We ran r2SCAN+DMFT at 600 K with a fixed double counting, paramagnetic on Ti4Mn4N (space group No. 166) (double counting: fixed, bands: r2scan, kelvin: 600) and found that its paramagnetic DMFT band gap is 0.0 eV.